First-principles data

Within vdW-DF3-opt2, CaCdSi [P63/mmc] is found to have a density of states within about 0.2 eV of the Fermi level of 0.168 states/eV per atom.
FePt2Hg [P4/mmm] was studied in WC, where its density of states within about 0.2 eV of the Fermi level equals 0.655 states/eV per atom, its mean Fermi velocity equals 4.399 10⁵ m/s, its spin polarisation near the Fermi level equals -62.07 % and its largest spin moment on one atom equals 3.102 μB.
Ti5Ga [Cmmm] (+3% [001] uniaxial strain) was studied in mBEEF, where its density of states within about 0.2 eV of the Fermi level equals 1.244 states/eV per atom, its energy relative to the unstrained cell equals 2.999 meV/atom and its uniaxial stress, positive in tension equals 1.932 GPa.
Within r²SCAN+SOC, CuZn2Ga [P4/mmm] is found to have a density of states within about 0.2 eV of the Fermi level of 0.287 states/eV per atom.